- GeTa in F-43m: DFT (PBE) near-Fermi-level density of states (DOS, window half-width ≈ 0.2 eV) 0.855 states/eV per atom, avg. Fermi velocity v_F 3.668 10⁵ m/s, c11 98.04 GPa, c12 84.80 GPa, c44 -11.62 GPa
- LiMgPt6 in P4/mmm: DFT (PBEsol) near-Fermi-level density of states (DOS, window half-width ≈ 0.2 eV) 0.727 states/eV per atom
- CGe3 in P63mc: MS2 near-Fermi-level density of states (DOS, window half-width ≈ 0.2 eV) 0.139 states/eV per atom
- AgAl4 in P-6m2, under biaxial strain of +2% in the (11-20) plane, other dimensions fixed: DFT (PBE) near-Fermi-level density of states (DOS, window half-width ≈ 0.2 eV) 0.376 states/eV per atom
- AuIn2 in Fm-3m: DFT-LDA near-Fermi-level density of states (DOS, window half-width ≈ 0.2 eV) 0.337 states/eV per atom, avg. Fermi velocity v_F 11.80 10⁵ m/s, G_VRH 23.15 GPa, Young's modulus E in the Hill approximation 63.78 GPa, c11 112.7 GPa, c12 73.67 GPa
- In2AsSb in C222, -1.5% uniaxial strain along [100], other dimensions held: DFT (PBEsol) near-Fermi-level density of states (DOS, window half-width ≈ 0.2 eV) 0.395 states/eV per atom, strain energy 1.616 meV atom⁻¹, uniaxial normal stress (compression negative) -1.398 GPa
- NiSe in P42/mmc, +3% uniaxial strain along [001]: DFT (PBEsol) (remark: doubtful: the average over energy may be far from the value at the Fermi level itself, and can even change the other way) near-Fermi-level density of states (DOS, window half-width ≈ 0.2 eV) 0.611 states/eV per atom
- HgIn in R-3m, biaxially strained by -0.75% in the (0001) plane: PBE+D4 near-Fermi-level density of states (DOS, window half-width ≈ 0.2 eV) 0.439 states/eV per atom, avg. Fermi velocity v_F 12.08 10⁵ m/s
- NaW2O6 in Fm-3m: WC near-Fermi-level density of states (DOS, window half-width ≈ 0.2 eV) 0.146 states/eV per atom
- PbZnSe2 in R-3m, -3.6% biaxial strain in the (0001) plane, other dimensions held: revPBE+D3(BJ) (remark: doubtful) near-Fermi-level density of states (DOS, window half-width ≈ 0.2 eV) 0.074 states/eV per atom
- Mo4N3Nb2 in C2/m: DFT (PBE) near-Fermi-level density of states (DOS, window half-width ≈ 0.2 eV) 0.629 states/eV per atom
- AgCu2Pt in P2, in the NiAgCu2 lattice: DFT (PBE) near-Fermi-level density of states (DOS, window half-width ≈ 0.2 eV) 0.346 states/eV per atom
- FePd in R-3m: DFT (PBE) near-Fermi-level density of states (DOS, window half-width ≈ 0.2 eV) 0.922 states/eV per atom, spin polarization near the Fermi level -68.79 %, highest spin magnetic moment among all atomic sites 2.974 Bohr magnetons; vs observed: FePd (CuAuI type, P4/mmm): ordered moment 2.85 μB (for Fe)
- CrMoC2 in P4/mmm: DFT (PBEsol) near-Fermi-level density of states (DOS, window half-width ≈ 0.2 eV) 0.627 states/eV per atom, avg. Fermi velocity v_F 3.338 10⁵ m/s, spin polarization near the Fermi level 27.69 %, G_VRH 166.5 GPa, Young's modulus E in the Hill approximation 423.8 GPa, c11 525.1 GPa
- CsCl-type AuLi, biaxially strained by +1% in the (111) plane: PW91 near-Fermi-level density of states (DOS, window half-width ≈ 0.2 eV) 0.232 states/eV per atom, avg. Fermi velocity v_F 11.16 10⁵ m/s, strain energy 1.080 meV atom⁻¹, mean in-plane stress (negative in compression) 1.165 GPa
- LaB6 in Pm-3m, on the lattice of YB6: WC near-Fermi-level density of states (DOS, window half-width ≈ 0.2 eV) 0.123 states/eV per atom
- As4Cu3Mg3 in P-43m, biaxially strained by +3% in the (001) plane: AM05 near-Fermi-level density of states (DOS, window half-width ≈ 0.2 eV) 0.511 states/eV per atom
- FeNi in P4/nmm: DFT (PBEsol) near-Fermi-level density of states (DOS, window half-width ≈ 0.2 eV) 0.919 states/eV per atom, avg. Fermi velocity v_F 3.025 10⁵ m/s, spin polarization near the Fermi level -40.55 %, highest spin magnetic moment among all atomic sites 2.507 Bohr magnetons; vs observed: Fe0.5Ni0.5 (alloy, Fm-3m): ordered moment 2.6 μB (for Fe, neutron diffraction and magnetometry)
- Si4TaTi3 in Pmmm: DFT (PBE) near-Fermi-level density of states (DOS, window half-width ≈ 0.2 eV) 0.597 states/eV per atom
- LaNi2P2 in I4/mmm: WC near-Fermi-level density of states (DOS, window half-width ≈ 0.2 eV) 0.388 states/eV per atom
- FeCoB in Fmmm: DFT (PBE) near-Fermi-level density of states (DOS, window half-width ≈ 0.2 eV) 0.721 states/eV per atom, spin polarization near the Fermi level -26.03 %, highest spin magnetic moment among all atomic sites 1.969 Bohr magnetons
- Mo2NbW2 in Fmmm: DFT (PBE) near-Fermi-level density of states (DOS, window half-width ≈ 0.2 eV) 0.488 states/eV per atom
- Au in R-3m: DFT-LDA near-Fermi-level density of states (DOS, window half-width ≈ 0.2 eV) 0.292 states/eV per atom, avg. Fermi velocity v_F 12.68 10⁵ m/s
- GaIn2N2Sb in Imm2: r2SCAN meta-GGA near-Fermi-level density of states (DOS, window half-width ≈ 0.2 eV) 0.135 states/eV per atom
- AuGaSTe in R3m, at 0.5 GPa: r²SCAN+rVV10 near-Fermi-level density of states (DOS, window half-width ≈ 0.2 eV) 0.090 states/eV per atom
- NbO6Sr2Ti in P4/mmm: DFT-LDA near-Fermi-level density of states (DOS, window half-width ≈ 0.2 eV) 0.199 states/eV per atom, G_VRH 109.5 GPa, Young's modulus E in the Hill approximation 277.8 GPa, c11 338.4 GPa, c12 158.5 GPa, c13 103.4 GPa
- ORuS in Cmmm: DFT (PBE) near-Fermi-level density of states (DOS, window half-width ≈ 0.2 eV) 0.676 states/eV per atom
- CoOPdSe in R3m, uniaxial strain ∥ [0001]: +1.5%, transverse dimensions constant: DFT (PBEsol) near-Fermi-level density of states (DOS, window half-width ≈ 0.2 eV) 0.785 states/eV per atom, avg. Fermi velocity v_F 1.892 10⁵ m/s, strain energy 3.863 meV atom⁻¹, uniaxial normal stress (compression negative) 5.779 GPa
- TiIrCo2 in P4/mmm, +1% biaxial strain in the (110) plane, other dimensions held: DFT (PBEsol) near-Fermi-level density of states (DOS, window half-width ≈ 0.2 eV) 1.117 states/eV per atom, avg. Fermi velocity v_F 2.967 10⁵ m/s, strain energy 4.240 meV atom⁻¹, mean in-plane stress (negative in compression) 6.074 GPa
- hcp Cd: WC near-Fermi-level density of states (DOS, window half-width ≈ 0.2 eV) 0.270 states/eV per atom
- Co2Fe3Pd5 in C2/m, biaxially strained by +0.8% in the (100) plane: DFT (PBE) near-Fermi-level density of states (DOS, window half-width ≈ 0.2 eV) 0.911 states/eV per atom, spin polarization near the Fermi level -69.08 %, highest spin magnetic moment among all atomic sites 3.025 Bohr magnetons, strain energy 1.605 meV atom⁻¹, mean in-plane stress (negative in compression) 2.392 GPa
- CaClMoSe2 in I-4m2: r2SCAN meta-GGA near-Fermi-level density of states (DOS, window half-width ≈ 0.2 eV) 0.543 states/eV per atom